Computed values

We ran r2SCAN, with independent particles on ScRhGe (P-62m) and found that its film extinction coefficient at 365 nm is 2.71 and its film n at 365 nm is 2.44. We ran r2SCAN+U with the gap of HSE06, with independent particles on monoclinic CuGaO3 (copper gallium oxide) (C2/m, monoclinic) and found that its film extinction coefficient at 365 nm is 1.27 and its film n at 365 nm is 2.73.